DFT results

HSE06+D3(BJ) predicts that ReMo2S4SeTe in Cm, #8 (remark: doubtful: it includes the strain energy of another functional's geometry) has an alloy formation enthalpy from the Cm parent compounds Mo3S4SeTe and Re3S4SeTe of 39.17 meV atom⁻¹.